DFT results

When an ordered monolayer of the phosphonic acid C12H11O3P (R-PO(OH)2 → RPO3H* + ½ H2, R = biphenyl-4-yl) on bare Co(0001) substrate (4.76 molecules/nm², 2 per cell) is calculated with BEEF-vdW on rev-vdW-DF2 geometries (remark: not checked against measurements; uncertain by about 0.2 μB), the change in the ferromagnetic slab's spin magnetic moment on monolayer formation is -0.1 μB per molecule.
We ran optB88-vdW on rev-vdW-DF2 geometries on an ordered monolayer of the carboxylic acid C5H10O2 (R-COOH → RCOO* + ½ H2, R = butyl) on bare Ni(111) substrate (5.5 molecules/nm², 2 per cell) (remark: not checked against measurements; uncertain by about 0.2 μB) and found that its change in the ferromagnetic slab's spin magnetic moment on monolayer formation is 0.2 μB per molecule.